Calculated properties

At the PET-OMat-S (machine-learned potential) level, Rb4Li4SeSTe2 in I4mm shows an isotropic aggregate VS of 1.870 km/s and a Debye temperature from elastic constants of 200.1 K.
According to PET-OMAD-S (machine-learned potential), orthorhombic SrLa₂Ir₆Si₆ in Fmmm, orthorhombic has an isotropic aggregate VS of 3.014 km/s and a Debye temperature from elastic constants of 383.9 K.
At the DFT (r2SCAN) level, monoclinic CoNi₃B₄ in Pm, monoclinic shows an isotropic aggregate VS of 4.165 km/s and a Debye temperature from elastic constants of 697.9 K.
At the DFT (r2SCAN) level, monoclinic NbPtAg₃Pd in Pm, monoclinic shows an isotropic aggregate VS of 1.803 km/s and a Debye temperature from elastic constants of 238.2 K.
At the PET-OMat-S (machine-learned potential) level, monoclinic Ta₄V₄Pd in Cm, monoclinic shows an isotropic aggregate VS of 2.017 km/s and a Debye temperature from elastic constants of 269.9 K.
According to DFT (r2SCAN), Mg3Pd2Au4Zn3 in Imm2 has an isotropic aggregate VS of 1.526 km/s and a Debye temperature from elastic constants of 204.8 K.
At the DFT (PBEsol) level, Al2GeO5 in Cmcm shows an isotropic aggregate VS of 4.889 km/s and a Debye temperature from elastic constants of 754.1 K.
According to PET-MAD-S 1.6+D3(BJ) (machine-learned potential), triclinic Cu₄Al₄TeSe₃S₄ in P1, triclinic has an isotropic aggregate VS of 2.640 km/s and a Debye temperature from elastic constants of 323.2 K.
According to SevenNet-l3i5 (machine-learned potential), HfZrNi2GaSb in Fdd2 has an isotropic aggregate VS of 2.070 km/s and a Debye temperature from elastic constants of 262.6 K.
According to hybrid DFT (HSE06), orthorhombic InGa₂AlP₂As₂ in Fmm2, orthorhombic has an isotropic aggregate VS of 3.175 km/s and a Debye temperature from elastic constants of 369.9 K.
At the DFT (PBEsol) level, rhombohedral Ti₃CrN₄ in R3̄m, rhombohedral shows an isotropic aggregate VS of 5.782 km/s and a Debye temperature from elastic constants of 915.0 K.
At the PET-MAD-S 1.6+D3(BJ) (machine-learned potential) level, monoclinic Sc₃Ag₃Te₄Se₂ in C2/m, monoclinic shows an isotropic aggregate VS of 1.715 km/s and a Debye temperature from elastic constants of 198.2 K.
According to PET-OMat-S (machine-learned potential), monoclinic Cd₄Hg₆Se₄Te₅S in Pm, monoclinic has an isotropic aggregate VS of 1.445 km/s and a Debye temperature from elastic constants of 150.4 K.
At the SevenNet-l3i5 (machine-learned potential) level, Fe9Al2Ga in P-3m1 shows an isotropic aggregate VS of 2.956 km/s and a Debye temperature from elastic constants of 430.5 K.
According to PET-OMat-S (machine-learned potential), HfZrW2Ag2 in Imma has an isotropic aggregate VS of 2.054 km/s and a Debye temperature from elastic constants of 260.4 K.
At the rVV10 level, rhombohedral Mn₂Fe₃Ge₃ in R3̄m, rhombohedral (remark: doubtful) shows an isotropic aggregate VS of 3.431 km/s and a Debye temperature from elastic constants of 497.1 K.
According to SevenNet-l3i5 (machine-learned potential), monoclinic Ir₇NiSnGe₃ in Cm, monoclinic has an isotropic aggregate VS of 1.797 km/s and a Debye temperature from elastic constants of 245.7 K.
At the DFT (r2SCAN) level, tetragonal Cd₂PbGeP₄ in I4̄, tetragonal shows an isotropic aggregate VS of 2.456 km/s and a Debye temperature from elastic constants of 280.0 K.
According to DFT (r2SCAN), rhombohedral Sr₃Zn₃SiGe₂ in R32, rhombohedral has an isotropic aggregate VS of 2.848 km/s and a Debye temperature from elastic constants of 322.8 K.
According to PET-MAD-S 1.6 (machine-learned potential), Nb2Sn3Pb in Fdd2 has an isotropic aggregate VS of 2.317 km/s and a Debye temperature from elastic constants of 270.4 K.
At the DFT (r2SCAN) level, orthorhombic Zr₆AlCrO₂ in Amm2, orthorhombic shows an isotropic aggregate VS of 3.650 km/s and a Debye temperature from elastic constants of 470.5 K.
According to SevenNet-0 (machine-learned potential), hexagonal Na₂SeS in P6₃mc, hexagonal has an isotropic aggregate VS of 1.853 km/s and a Debye temperature from elastic constants of 212.5 K.
According to PET-MAD-S 1.6 (machine-learned potential), Hf4Bi7Sb in I-42m has an isotropic aggregate VS of 1.546 km/s and a Debye temperature from elastic constants of 173.3 K.
At the PET-OMat-S (machine-learned potential) level, monoclinic AgHg₂GaSe₃S in Cm, monoclinic shows an isotropic aggregate VS of 1.574 km/s and a Debye temperature from elastic constants of 175.0 K.
At the DFT (PBEsol) level, tetragonal Co₂Pt₂NiAl in P4mm, tetragonal shows an isotropic aggregate VS of 2.780 km/s and a Debye temperature from elastic constants of 399.8 K.
At the PET-OMat-S (machine-learned potential) level, orthorhombic Ta₂Nb₃Ge in Cmmm, orthorhombic shows an isotropic aggregate VS of 2.103 km/s and a Debye temperature from elastic constants of 270.3 K.
At the DFT (PBEsol) level, tetragonal Hf₂CrIr in P4/mmm, tetragonal shows an isotropic aggregate VS of 2.117 km/s and a Debye temperature from elastic constants of 278.0 K.
At the MACE-MPA-0 (machine-learned potential) level, tetragonal NbVNi₁₂In₂ in I4/mmm, tetragonal shows an isotropic aggregate VS of 3.084 km/s and a Debye temperature from elastic constants of 442.2 K.
According to revPBE0, CaMg2Hg3O6 in C2/m has an isotropic aggregate VS of 1.944 km/s and a Debye temperature from elastic constants of 263.9 K.
At the PET-OMat-S (machine-learned potential) level, orthorhombic Co₈InGaAl₆ in Fmmm, orthorhombic shows an isotropic aggregate VS of 3.397 km/s and a Debye temperature from elastic constants of 491.1 K.
At the PET-OMat-S (machine-learned potential) level, monoclinic K₂CdGeSeS₃ in Cm, monoclinic shows an isotropic aggregate VS of 1.777 km/s and a Debye temperature from elastic constants of 197.4 K.
According to DFT (PBEsol), rhombohedral InAl₃As₂Sb₂ in R3m, rhombohedral has an isotropic aggregate VS of 2.596 km/s and a Debye temperature from elastic constants of 285.9 K.